First-principles data

BaYCu2Ge2 (space group #164) / LDA / formation energy: -0.6 eV/atom
Sr2CoAuP (space group #123) / r2SCAN (remark: without LO-TO splitting) / highest zone-center phonon frequency: 622 cm-1
MoPd4 (space group #166), biaxial ε∥ = -1.5%, (0001) plane / SevenNet-0 (machine-learned potential) / lowest optical phonon at the zone centre (negative if imaginary): 45.25 cm⁻¹
Ca3ZnAl3In2 (space group #189) / PBEsol / density of states within about 0.2 eV of the Fermi level: 0.402 states/eV per atom / shear modulus (Hill average): 31.12 GPa / Young's modulus (Hill average): 77.63 GPa / elastic constant C11: 83.97 GPa / elastic constant C12: 25.72 GPa / elastic constant C13: 42.91 GPa
C2Br4S2 (space group #14) / rVV10 / density: 3.452 g/cm³ / mean distance to the nearest neighbour: 1.911 Å / lattice constant a: 7.744 Å / lattice constant b: 6.401 Å / lattice constant c: 8.064 Å / β of the conventional cell: 101.1 °
Zn3Ga3Sb2AsS3 (space group #8) / HSE06 (remark: doubtful: it includes the strain energy of another functional's geometry) / energy of mixing from ZnGaAsS and ZnGaSbS in the R3m structure: 2.813 meV/atom
NaIrS2 (space group #160) / PBEsol / elastic Debye temperature: 265.9 K
K3NaMoWO8 (space group #156), +0.5% uniaxial deformation along [11-20] / HSE06+BSE / binding energy of the lowest direct exciton: 3.235 eV / energy of the lowest bright exciton: 4.149 eV / refractive index at 589 nm with excitons: 1.730
ZnHfN2 (space group #166) / RPA@r2SCAN / formation energy: -1.0 eV/atom
MoTeS4 (space group #10) / rVV10 (remark: doubtful: the cell and its end members may not have kept one structure) / energy of mixing from TeS2 and MoS2 in the R-3m structure: 84.02 meV/atom
Ga3B4P7 (space group #119), at 1.5 GPa / r2SCAN+rVV10 / volume: 15 Å³/atom
NaLaVO4 (space group #129), -2.25% strain along [001], no Poisson relaxation / optB88-vdW (remark: not the ground state) / calculated band gap: 0.0 eV